Calculated properties

europium rhodium boride EuRh₄B₄ (space group P4₂/nmc, tetragonal) by PBE+U → net magnetic moment μ 0.78 Bohr magnetons per atom
TaSTe (space group F-43m, cubic) by PBE (remark: without LO-TO splitting) → top zone-centre optical mode 379 1/cm